Simulation summary

Mg2SeI2, tellurium-for-selenium substitution (Te(Se)) in a sheet, site fraction 1/9 by DFT-HSE06 -> ionization energy 6.7 eV
LaYPS (R3m, No. 160), (11-20) surface, thickness t = 8.1 Å by DFT-r2SCAN -> density of states within about 0.2 eV of the Fermi energy 0.460 states/eV per atom
V5As3 (C2/c, No. 15), germanium-for-arsenic substitution (Ge(As)) (next to 2 As and 8 V), site fraction 1/12 by DFT-PBEsol (remark: doubtful: the average over energy may be far from the value at the Fermi level itself, and can even change the other way) -> density of states within about 0.4 eV of the Fermi energy 0.757 states/eV per atom
HfWO4, (100) slab, approximately 10 Å in thickness, {110}-oriented with respect to the parent tetragonal axes by MGGAC -> work function Φ 4.9 eV